Computed values

Formula	Symmetry	System	Method	Remark	Result
Pt₂Ge	P31m, No. 157	-	HSE12s	-	density of states within about 0.4 eV of the Fermi energy 0.152 states/eV per atom
Y₂Ni₂Sn	P2/m, No. 10	-	DFT (LDA)	-	density of states within about 0.4 eV of the Fermi energy 0.699 states/eV per atom
Zr3Rh2AuAl3	P-62m	neutral N interstitial, 27-atom cell	DFT-HSE06	doubtful: the average over energy may be far from the value at the Fermi level itself, and can even change the other way	density of states within about 0.4 eV of the Fermi energy 0.265 states/eV per atom
Mn3GeC	Pm-3m	Sn substituting for Ge, 1 in 7	mTASK	-	density of states within about 0.4 eV of the Fermi energy 0.485 states/eV per atom; spin polarisation near the Fermi level -27.32 %; total magnetic moment per cell 67.29 Bohr magnetons; largest atomic spin magnetic moment 3.327 Bohr magnetons
Rb2AgBr3Cl	Amm2	-	LAK	-	density of states within about 0.4 eV of the Fermi energy 0.337 states/eV per atom
YZrN2	P4/mmm	In substituting for Y, 1 in 8	DFT-r2SCAN	-	density of states within about 0.4 eV of the Fermi energy 0.217 states/eV per atom
WCr2	Fd-3m	-	DFT-r2SCAN	-	density of states within about 0.4 eV of the Fermi energy 1.202 states/eV per atom
LaFeSi₃	I4mm, No. 107	neutral Feᵢ center, 25 atoms per supercell	HISS	doubtful: the average over energy may be far from the value at the Fermi level itself, and can even change the other way	density of states within about 0.4 eV of the Fermi energy 0.274 states/eV per atom
Ta₂Si	I4/mcm, No. 140	Rh(Ta) center, 1 out of 16	DFT-PBEsol	-	density of states within about 0.4 eV of the Fermi energy 0.579 states/eV per atom
VCuZn₆	P4/mmm, No. 123	neutral Vac(V) center, 32 atoms per supercell	DFT-HSE06	-	density of states within about 0.4 eV of the Fermi energy 0.252 states/eV per atom; spin polarisation near the Fermi level 3.78 %; total magnetic moment per cell 5.671 Bohr magnetons; largest atomic spin magnetic moment 2.057 Bohr magnetons
CrCo	Pmma, No. 51	-	DFT-PBEsol	-	density of states within about 0.4 eV of the Fermi energy 1.135 states/eV per atom
Rh₆Al₂B	Fm3̄m, No. 225	Sn(Al) center, 1 out of 8	DFT-PBEsol	-	density of states within about 0.4 eV of the Fermi energy 0.730 states/eV per atom
Pt₃PdTe₈	C2/m, No. 12	I(Te) center (site 1 of 3), 1 out of 24	DFT-HSE06	doubtful: the cells may differ in a second way, such as a distortion that only some of them made, so their differences needn't come from the stated change	density of states within about 0.4 eV of the Fermi energy 0.309 states/eV per atom
Sr₂MgGa₃Al₄	C222, No. 21	Ca(Sr) center, 1 out of 6	DFT-PBEsol	-	density of states within about 0.4 eV of the Fermi energy 0.287 states/eV per atom
La₂SnGe₂	P4/mbm, No. 127	neutral Sn(Ge) center, 30 atoms per supercell	r2SCAN+D3(BJ)-ATM	-	density of states within about 0.4 eV of the Fermi energy 0.429 states/eV per atom
TaTi₂O₆	P4₂/mnm, No. 136	-	DFT-PBEsol	-	density of states within about 0.4 eV of the Fermi energy 0.498 states/eV per atom; spin polarisation near the Fermi level 33.56 %; G_H 102.6 GPa; Young's modulus (Voigt–Reuss–Hill average) 267.0 GPa; elastic stiffness coefficient c11 287.3 GPa; elastic stiffness coefficient c12 207.7 GPa
Ir₅Al	Cmmm, No. 65	Ag(Ir) center (site 1 of 3), 1 out of 30	optB88-vdW	-	density of states within about 0.4 eV of the Fermi energy 0.889 states/eV per atom
CaV₃Sb₄	Fmmm, No. 69	Ge(Sb) center (6-fold site), 1 out of 16	DFT-HSE06	-	density of states within about 0.4 eV of the Fermi energy 0.478 states/eV per atom
Mg₅AuZn₂	Fmmm, No. 69	neutral V(Mg) center (6-fold site), 32 atoms per supercell	DFT-PBEsol	-	density of states within about 0.4 eV of the Fermi energy 0.326 states/eV per atom
MgLa₂InN	P4/mmm, No. 123	neutral V(Mg) center, 30 atoms per supercell	DFT-PBEsol	-	density of states within about 0.4 eV of the Fermi energy 0.568 states/eV per atom
TiNbV	P4/nmm, No. 129	-	DFT-r2SCAN	-	density of states within about 0.4 eV of the Fermi energy 1.349 states/eV per atom
MnTi₃C₂As₂	P3m1, No. 156	neutral Mn(As) center (next to 6 Ti), 32 atoms per supercell	DFT-HSE06	-	density of states within about 0.4 eV of the Fermi energy 0.292 states/eV per atom; spin polarisation near the Fermi level -8.30 %; total magnetic moment per cell 12.79 Bohr magnetons; largest atomic spin magnetic moment 4.244 Bohr magnetons
B20 PdAl	-	Au(Pd) center, 1 out of 16	r2SCAN+rVV10	-	density of states within about 0.4 eV of the Fermi energy 0.202 states/eV per atom
ordered Sn₀.₄Ge₀.₂Si₀.₄	P1̄, No. 2	-	SG4	-	density of states within about 0.4 eV of the Fermi energy 0.115 states/eV per atom